DFT results

## HgCd5O6 in C2/m
r2SCAN meta-GGA results
rigidity modulus: 38 GPa
Young's modulus E: 104 GPa

## Ga4SbAs3 in P-43m
r²SCAN+rVV10 results
calculated density: 5.41 g cm⁻³
formation energy with respect to competing phases: 29 meV per atom
E_coh per atom: 3.36 eV atom⁻¹

## Nb₆Ba₃Si₄O₂₆ in P31m, no. 157, spin-paired calculation
r2SCAN meta-GGA results
enthalpy of formation: -3.1 eV atom⁻¹

## La₄C₅Cl₂ in C2/m, no. 12
r2SCAN meta-GGA results
mean atomic volume: 21 Å^3/atom

## ordered Mg₀.₅Hg₀.₅Te in R3m, no. 160
derived from AMSET without the carriers' screening of phonons (r²SCAN's bands fitted to HSE06's, with spin-orbit coupling), and from the phonons' Boltzmann equation (r²SCAN+rVV10) results
p-type zT_max at 600 K with κ_lat extrapolated from 300 K: 0.463

## Hf₇B₄C₄ in Immm, no. 71
r2SCAN meta-GGA results
total magnetic moment per atom: 0.0 μB/atom

## Er4GeTe3 in Cmmm
r2SCAN meta-GGA results
intraband plasma energy at the r2SCAN level: 3.57 eV
r2SCAN square-wire resistivity ρ (w = 8 nm, T = 300 K): 48.9 μΩ cm
ρph(77 K) from Ziman's formula with r2SCAN: 6.65 μΩ cm
electron transport lifetime τtr at 300 K (Drude model, r2SCAN): 11.7 fs
r2SCAN phonon-limited TCR at 300 K: 0.346 % per K
ρ_max/ρ_min over crystal directions in r2SCAN: 1.14

## Ti₃La₄O₁₂ in R3̄, no. 148
r2SCAN meta-GGA results
lattice thermal conductivity along the most conductive direction at 300 K (r2SCAN): 2.88 W m⁻¹ K⁻¹

## CsVO3 in Pbcm
r²SCAN+rVV10 results
enthalpy of formation: -2.6 eV atom⁻¹

## (111) Mg₂₃Sr₆ surface in Fm3̄m, no. 225
r2SCAN meta-GGA results
γ_surf: 0.7 J/m²

## (001) Co₂LaGe₂ surface in I4/mmm, no. 139
r2SCAN meta-GGA results
γ_surf: 1.3 J/m²

## scheelite-type SrMoO4 in I41/a
r²SCANh results
calculated energy band gap: 5.1 eV

## Pd2Au2Al in I4/mmm
r2SCAN meta-GGA results
rigidity modulus: 40 GPa
Young's modulus E: 112 GPa

## wolframite-type ScNbO4 in P2/c
r2SCAN meta-GGA results
highest principal lattice thermal conductivity (LTC) at 300 K from an r2SCAN phonon BTE calculation: 10.48 W m⁻¹ K⁻¹

## (100) InTh₃ surface in Pm3̄m, no. 221
r²SCAN+rVV10 results
γ_surf: 1.4 J/m²

## Al₅As₃Se₃ in Pmm2, no. 25
r²SCAN+rVV10 results
calculated density: 3.79 g cm⁻³
formation energy with respect to competing phases: 8 meV per atom
E_coh per atom: 4.05 eV atom⁻¹